A neutral P atom on C's site in H-covered 4H-SiC(0001) (0.98 nm² cell) was studied in r²SCAN+rVV10 (remark: this method missed its lab check; a state is metallic, and so sensitive to the k-mesh), where its segregation energy from the sixth atomic layer to the second atomic layer (negative if favourable) equals -0.63 eV and its segregation energy from the sixth atomic layer to the fourth atomic layer (negative if favourable) equals -0.11 eV. A neutral N atom on C's site in 4H-SiC(0001) covered with H (0.98 nm² surface cell) was studied in HSE06-D3(BJ)//r²SCAN+rVV10 (remark: r2SCAN+rVV10 missed its lab check), where its segregation energy from the sixth atomic layer to the second atomic layer, negative if favourable equals -0.07 eV and its fourth-layer segregation energy, referenced to the sixth layer, negative if favourable equals 0.07 eV.